DFT results

GGA-PBEsol predicts that ordered Sc0.6In0.4N in No. 166 (+2% strain along the [0001] axis, no transverse cell relaxation) has a mean distance to the nearest neighbour of 2.277 Å, a shortest distance from In to its first shell of neighbours of 2.322 Å and a longest distance from In to its first shell of neighbours of 2.325 Å.

r²SCAN gives Ge2Sb2S2Te3 in Cm (at 6 GPa) (remark: doubtful) a mean distance to the nearest neighbour of 2.637 Å and a shortest distance from Sb to its first shell of neighbours of 2.533 Å.

GGA-PBE predicts that CoPt2Ni2Si4 in No. 156 (+1% strain along the [0001] axis, no transverse cell relaxation) has a mean distance to the nearest neighbour of 2.314 Å, a shortest distance from Si to its first shell of neighbours of 2.215 Å and a longest distance from Si to its first shell of neighbours of 2.671 Å.

GGA-PBE predicts that Zr2VN3 in No. 187 (lattice parameters set to Nb2VN3 values) has a mean distance to the nearest neighbour of 2.151 Å and a mean distance from the Zr site to its 6 nearest neighbours of 2.240 Å.

GGA-PBE gives cubic perovskite potassium trifluoromagnesate in No. 221 ((001) plane strained biaxially by +3.6%, remaining dimensions unchanged) a mean distance to the nearest neighbour of 2.230 Å, a shortest distance from Mg to its first shell of neighbours of 2.023 Å and a longest distance from Mg to its first shell of neighbours of 2.096 Å.

GGA-PBEsol predicts that SrCdAsBr in No. 25 (lattice parameters set to SrCdAsI values) has a mean distance to the nearest neighbour of 2.763 Å and a mean distance from the Br site to its 4 nearest neighbours of 3.207 Å.

r²SCAN gives WZr3Si2Ge2 in No. 6 (lattice parameters set to WTi3Si2Ge2 values) a mean distance to the nearest neighbour of 2.589 Å and a mean distance from the Zr site to its 12 nearest neighbours of 2.827 Å.

GGA-PBE predicts that MgSnO2 in No. 156 (lattice parameters set to MgZnO2 values) has a mean distance to the nearest neighbour of 1.991 Å and a mean distance from the Sn site to its 4 nearest neighbours of 2.195 Å.

GGA-PBE predicts that PtCu3 in No. 221 has a mean distance to the nearest neighbour of 2.636 Å, a lattice constant a of 3.728 Å and a mean distance from the Cu site to its 12 nearest neighbours of 2.636 Å. Experiment gives it a = 3.68 Å (cP4).

GGA-PBEsol gives a sheet of TiSSe a mean distance to the nearest neighbour of 2.441 Å, a height between the outermost atoms of 2.967 Å, a lattice constant a of 3.413 Å and a mean distance from the Ti site to its 6 nearest neighbours of 2.469 Å.

GGA-PBEsol gives Ga4SbP4As in R3m (on the lattice of Ga4AlP4As) a mean distance to the nearest neighbour of 2.329 Å and a mean distance from the Sb site to its 4 nearest neighbours of 2.622 Å.

GGA-PBEsol gives Cd3Zn2S3Se2 in No. 8 (shear strain of +3.38% between the [001] and [010] directions) a mean distance to the nearest neighbour of 2.407 Å, a shortest distance from Se to its first shell of neighbours of 2.434 Å and a longest distance from Se to its first shell of neighbours of 2.628 Å.

GGA-PBEsol gives Sr2BiTaO6 in No. 38 ((010) plane strained biaxially by +2%, remaining dimensions unchanged) a mean distance to the nearest neighbour of 2.083 Å, a shortest distance from Bi to its first shell of neighbours of 2.197 Å and a longest distance from Bi to its first shell of neighbours of 2.401 Å.

GGA-PBE gives Cu4InAu3Sn4 in No. 99 ((001) plane strained biaxially by +1.6%, remaining dimensions unchanged) a mean distance to the nearest neighbour of 2.750 Å, a shortest distance from Au to its first shell of neighbours of 2.709 Å and a longest distance from Au to its first shell of neighbours of 3.293 Å.

r²SCAN gives CaAl2 in No. 227 (lattice parameters set to CaPd2 values) a mean distance to the nearest neighbour of 2.872 Å and a mean distance from the Al site to its 6 nearest neighbours of 2.715 Å.

r²SCAN gives cubic dimagnesium stannide (lattice parameters set to Mg2Pb values) a mean distance to the nearest neighbour of 2.953 Å and a mean distance from the Sn site to its 8 nearest neighbours of 2.953 Å.